Simulation summary

| compound | system | functional | remark | result |
|---|---|---|---|---|
| a-HfO2 with a surface OH coverage of 6.7 per nm² | (cyclopentadienyl)tris(dimethylamido)hafnium adsorbed on a full inhibitor layer of pyrrole (bound by pyrrole + OH* → C4H4N* + H2O; 3.3 per nm²), supercell area 1.19 nm², p_gas = 10 Pa | transition-state theory on ωB97M-V//r2SCAN+rVV10 | not checked against measurements; one patch of a glass that a learned potential made; with estimated vibrations | common logarithm of the fraction of sites occupied by the intact molecule at equilibrium at 250 °C, disregarding reactions -4.8 |
| clean Ru(0001) | RuO4 adsorbed on a full inhibitor layer of N,N-dimethylaniline (bound by PhNMe2 → C8H10N* + ½ H2; 1.9 per nm²), less one molecule per cell,, supercell area 1.57 nm², p_gas = 10 Pa | transition-state theory on r2SCAN+rVV10 | not checked against measurements; with estimated vibrations | common logarithm of the fraction of sites occupied by the intact molecule at equilibrium at 250 °C, disregarding reactions 0.0 |
| a-SiO2 with a surface OH coverage of 4.1 per nm² | (cyclopentadienyl)tris(dimethylamido)hafnium adsorbed on a full inhibitor layer of 1,3-dimethylimidazol-2-ylidene (bound by IMe + H* → C5H9N2*; 0.7 per nm²), supercell area 1.45 nm², p_gas = 10 Pa | transition-state theory on ωB97M-V//r2SCAN+rVV10 | not checked against measurements; one patch of a glass that a learned potential made; the slab has a lower form; with estimated vibrations | common logarithm of the fraction of sites occupied by the intact molecule at equilibrium at 250 °C, disregarding reactions -8.7 |
| amorphous Si3N4 with 4.3 NH2 and 4.3 NH per nm² | tetrakis(tert-butoxo)hafnium adsorbed on a full inhibitor layer of acetylacetone (enol) (bound by Hacac + NH2* → C5H7O2* + NH3; 3.4 per nm²), less one molecule per cell,, 1.16 nm² cell, gas at 10 Pa | transition-state theory on HSE06-D3(BJ)//r2SCAN+rVV10 | not checked against measurements; crowded by its periodic images; one patch of a glass that a learned potential made; the slab has a lower form; with estimated vibrations | common logarithm of the fraction of sites occupied by the intact molecule at equilibrium at 250 °C, disregarding reactions -7.2 |
| clean Co(0001) | tricarbonyl(trimethylenemethane)ruthenium adsorbed on a full inhibitor layer of ethanol (bound by EtOH → C2H5O* + ½ H2; 5.4 per nm²), less one molecule per cell,, supercell area 1.47 nm², p_gas = 10 Pa | transition-state theory on r2SCAN+rVV10 | not checked against measurements; the reference layer relaxed to a lower form; with estimated vibrations | common logarithm of the fraction of sites occupied by the intact molecule at equilibrium at 250 °C, disregarding reactions -9.5 |
| clean W(110) | MoOF4 adsorbed on a full inhibitor layer of acetic acid (bound by AcOH → C2H3O2* + ½ H2; 7.4 per nm²), supercell area 1.48 nm², p_gas = 10 Pa | transition-state theory on optB88-vdW//r2SCAN+rVV10 | not checked against measurements; each molecule is taken to wait as the bound ion; the adsorbed precursor is ionized, so this holds only at about one per cell; with estimated vibrations | common logarithm of the fraction of sites occupied by the intact molecule at equilibrium at 400 °C, disregarding reactions -2.2 |
| amorphous MoO3 with an OH density of 4.1 nm⁻², as a model of native Mo oxide | MoO2Cl2 adsorbed on a full inhibitor layer of aniline (bound by aniline + OH* → C6H6N* + H2O; 2.7 per nm²), supercell area 1.46 nm², p_gas = 10 Pa | transition-state theory on optB88-vdW//r2SCAN+rVV10 | not checked against measurements; one patch of a glass that a learned potential made; with estimated vibrations | common logarithm of the fraction of sites occupied by the intact molecule at equilibrium at 400 °C, disregarding reactions -7.3 |
| TiN(111) with θ(O) = 1 at the next N sites and θ(H) = 1/3 on top of the O | tricarbonyl(cycloheptatriene)molybdenum adsorbed, supercell area 0.93 nm², p_gas = 10 Pa | transition-state theory on optB88-vdW//r2SCAN+rVV10 | not checked against measurements | common logarithm of the fraction of sites occupied by the intact molecule at equilibrium at 250 °C, disregarding reactions -5.0 |
| clean Mo(110) | MoOCl4 adsorbed on a full inhibitor layer of butanethiol (bound by BuSH → C4H9S* + ½ H2; 5.9 per nm²), less one molecule per cell,, supercell area 1.54 nm², p_gas = 10 Pa | transition-state theory on rev-vdW-DF2//r2SCAN+rVV10 | not checked against measurements; its electronic state is in doubt; the inhibitors move aside, over an unknown barrier; with estimated vibrations | common logarithm of the fraction of sites occupied by the intact molecule at equilibrium at 400 °C, disregarding reactions 0.0 |
| a-TiO2 with a surface OH coverage of 4.1 per nm² | bis(ethylcyclopentadienyl)ruthenium adsorbed on a full inhibitor layer of butylphosphonic acid (bound by BuPO3H2 + OH* → PC4H10O3* + H2O; 3.4 per nm²), supercell area 1.46 nm², p_gas = 10 Pa | transition-state theory on r2SCAN+rVV10 | not checked against measurements; one patch of a glass that a learned potential made; with estimated vibrations | common logarithm of the fraction of sites occupied by the intact molecule at equilibrium at 250 °C, disregarding reactions -6.6 |
| a-InGaZnO4 with a surface OH coverage of 6.9 per nm² | HfCl4 adsorbed, supercell area 1.16 nm², p_gas = 10 Pa | transition-state theory on rev-vdW-DF2//r2SCAN+rVV10 | not checked against measurements; includes a rearrangement of the surface; one patch of a glass that a learned potential made; the adsorbed molecule has a nearly broken bond; the slab has a lower form | common logarithm of the fraction of sites occupied by the intact molecule at equilibrium at 250 °C, disregarding reactions 0.0 |
| a-Al2O3 with a surface OH coverage of 7.2 per nm² | bis(ethylcyclopentadienyl)ruthenium adsorbed on a full inhibitor layer of acetylacetone (enol) (bound by Hacac + OH* → C5H7O2* + H2O; 3.6 per nm²), supercell area 1.11 nm², p_gas = 10 Pa | transition-state theory on HSE06-D3(BJ)//r2SCAN+rVV10 | not checked against measurements; crowded by its periodic images; one patch of a glass that a learned potential made; the slab has a lower form; with estimated vibrations | common logarithm of the fraction of sites occupied by the intact molecule at equilibrium at 250 °C, disregarding reactions -7.8 |